Calculations on kagome metal CsTi$_{3}$Bi$_{5}$ with SCAN yield an elastic constant C$_{33}$ of 18.4 GPa, an elastic constant C$_{44}$ of 10.3 GPa and an elastic constant C$_{66}$ of 26.1 GPa.